First-principles data

## AgMg3Ca2 (P63/mmc)
vdW-DF3-opt2 results
density of states within about 0.4 eV of the Fermi level: 0.633 states/eV per atom

## V3Te2 (I4/mmm), neutral Te vacancy, 25-atom cell, Te-rich
r²SCAN+D3(BJ) results
formation energy: 1.26 eV

## TiCr2Ag2Se6 (P-31m)
DFT (PBEsol) results
lattice constant a: 6.257 Å
lattice constant c: 6.497 Å
density: 6.344 g/cm³
mean distance to the nearest neighbour: 2.573 Å
shortest distance between two atoms: 2.531 Å

## InPt4Ni3 (Pmmm)
PBEsol+DMFT results
largest lasting moment of a d shell in the paramagnet: 0.426 μB
largest instantaneous moment of a d shell: 1.059 μB
mass enhancement of the quasiparticles: 1.889

## SnPbSSe (R3m), (11-20) slab, 8.4 Å thin film
DFT (PBEsol) results
remark: doubtful: the cells may differ in a second way, such as a distortion that only some of them made, so their differences needn't come from the stated change
electron affinity: 3.61 eV

## Ca3In4Ge2 (P31m), neutral Ge interstitial, 27-atom cell
DFT-LDA results
density of states within about 0.4 eV of the Fermi level: 0.373 states/eV per atom

## Mg6Ir2Rh (P-3m1)
HSE06 hybrid DFT results
density of states within about 0.2 eV of the Fermi level: 0.262 states/eV per atom

## Ni3PdSr2As4 (P-4m2), point defect Sb_As (site 3 of 3), 12.5% Sb doping
r2SCAN meta-GGA results
density of states within about 0.4 eV of the Fermi level: 0.568 states/eV per atom

## Pd4YP2 (P42/mnm)
r²SCAN+rVV10 results
density of states within about 0.4 eV of the Fermi level: 0.563 states/eV per atom

## Ti3NTe (Cmcm)
DFT (PBEsol) results
density of states within about 0.4 eV of the Fermi level: 0.699 states/eV per atom

## GeSeTe (P21/m), sheet, 2 layers
DFT-LDA results
density of states within about 0.2 eV of the Fermi level: 0.044 states/eV per atom

## ZnNdAsO (P4/nmm), (100) slab, 4.0 Å thin film
EV93 results
net magnetic moment: 0.77 μB/atom

## NiCo2Ru (P3m1), neutral point defect Ru_Co (next to 9 Co and 3 Ru), 36-site supercell
DFT (PBEsol) results
density of states within about 0.4 eV of the Fermi level: 1.221 states/eV per atom
spin polarisation near the Fermi level: -18.90 %
net spin moment of the cell: 26.66 μB
largest spin moment on one atom: 1.705 μB

## chalcopyrite GaCuTe2, point defect Cr_Cu, substituted fraction x = 1/10
r2SCAN meta-GGA results
net spin moment of the cell: 5 μB
largest spin moment on one atom: 4.094 μB

## Sc3AsTe (P21/m), (100) slab, 6.4 Å thin film
r²SCAN+SOC results
surface energy: 0.99 J/m2

## ZrTaC2, (010) film, about 9 Å thick
GAM results
density of states within about 0.2 eV of the Fermi level: 0.199 states/eV per atom